Within DFT (LDA), Pd3WSe5 (R3) (remark: doubtful: it includes the strain energy of another functional's geometry) is found to have a heat of formation of -0.06 eV atom⁻¹. Within DFT-PBEsol, HgPt6Fe (P4/mmm, No. 123) is found to have a heat of formation of -0.09 eV atom⁻¹. Within DFT (LDA), Bi2S2ICl (P3m1, No. 156) (remark: doubtful: it includes the strain energy of another functional's geometry) is found to have a heat of formation of -0.75 eV atom⁻¹. Within optPBE-vdW, Ir3ZrGe4 (Pm, No. 6) (remark: doubtful: it includes the strain energy of another functional's geometry) is found to have a heat of formation of -0.34 eV atom⁻¹. Within RPA@r²SCAN, Mg3Cu2O5 (Immm) is found to have a heat of formation of -1.77 eV atom⁻¹. Within DFT-PBEsol, Au5Pt3 (Cmmm, No. 65) is found to have a heat of formation of 0.06 eV atom⁻¹. Within DFT-r2SCAN, Ca3TaO6 (C2/m) is found to have a heat of formation of -3.04 eV atom⁻¹. Within SevenNet-l3i5 (machine-learned potential), monoclinic cobalt monogermanide is found to have a heat of formation of -0.25 eV atom⁻¹. Within DFT-HSE06, In4CoPd (P4/mmm, No. 123) is found to have a heat of formation of -0.12 eV atom⁻¹. SnAg2MgTe4 (Ama2, No. 40) was studied in DFT-HSE06, where its heat of formation equals -0.43 eV atom⁻¹. FeW4 (I4/m, No. 87) was studied in BLYP (remark: doubtful: it includes the strain energy of another functional's geometry), where its heat of formation equals 0.15 eV atom⁻¹. Mn6Mo2CrSi3 (C2/m, No. 12) was studied in DFT-PBEsol, where its heat of formation equals -0.32 eV atom⁻¹. Ba3AsClBr2 (P4/mmm, No. 123) was studied in DFT (LDA) (remark: doubtful: it includes the strain energy of another functional's geometry), where its heat of formation equals -2.06 eV atom⁻¹. Within DFT-r2SCAN, Sn4CdZnO6 (Pm, No. 6) is found to have a heat of formation of -1.29 eV atom⁻¹. Au3PdKC6N6 (P312, No. 149) was studied in DFT-PBEsol, where its heat of formation equals 0.36 eV atom⁻¹. Within DFT (LDA), Zn5S4Te (I-4, No. 82) is found to have a heat of formation of -0.81 eV atom⁻¹. Cs2GeCl2At2 (I4/mmm, No. 139) was studied in DFT-HSE06, where its heat of formation equals -1.42 eV atom⁻¹. Within rev-vdW-DF2, TaMoReSe6 (Cm) is found to have a heat of formation of -0.65 eV atom⁻¹. Within SevenNet-0 (machine-learned potential), SnGe3Se4 (R-3m, No. 166) is found to have a heat of formation of -0.25 eV atom⁻¹. Within TM, VSn2SSe5 (P3m1, No. 156) (remark: doubtful: it includes the strain energy of another functional's geometry) is found to have a heat of formation of -0.51 eV atom⁻¹. Al2SbBi (R-3m, No. 166) was studied in PET-OMat-S (machine-learned potential), where its heat of formation equals 0.13 eV atom⁻¹. VO (I-4m2) was studied in RPA@r²SCAN, where its heat of formation equals -1.69 eV atom⁻¹. Experiment gives VO (face-centred cubic, Fm-3m) a formation enthalpy of -431.8 kJ/mol (298 K). Within vdW-DF3-opt1, Hg8Ge (I4/mmm, No. 139) is found to have a heat of formation of 0.09 eV atom⁻¹. RhBaO6I (P312, No. 149) was studied in DFT-r2SCAN (remark: doubtful: two programs disagree under PBEsol), where its heat of formation equals -1.38 eV atom⁻¹. Within SG4, Cu3Sb (tricopper antimonide) (P63/mmc, No. 194) is found to have a heat of formation of 0.02 eV atom⁻¹. Experiment gives Cu3Sb (phase not stated) a formation enthalpy of -2.5 kcal/mol, or -0.0271 eV/atom (298 K). Within optB88-vdW, SnHf4SSe9 (Cm, No. 8) (remark: doubtful: it includes the strain energy of another functional's geometry) is found to have a heat of formation of -1.21 eV atom⁻¹. Within rVV10, TaW3S6Te2 (Imm2, No. 44) is found to have a heat of formation of -0.72 eV atom⁻¹. WNb2Si3C6 (P3m1, No. 156) was studied in PET-OMat-S (machine-learned potential), where its heat of formation equals 0.08 eV atom⁻¹. GaPt2Mg4Ge (P-6m2, No. 187) was studied in LAK (remark: doubtful: it includes the strain energy of another functional's geometry), where its heat of formation equals -0.66 eV atom⁻¹. Within SevenNet-0 (machine-learned potential), CaP2O4 (I4/mmm) is found to have a heat of formation of -1.61 eV atom⁻¹. MgFe2MnN (P4/mmm, No. 123) was studied in DFT (LDA) (remark: doubtful), where its heat of formation equals -0.32 eV atom⁻¹. GaLi3Te4 (I-42m, No. 121) was studied in DFT-HSE06, where its heat of formation equals -0.57 eV atom⁻¹.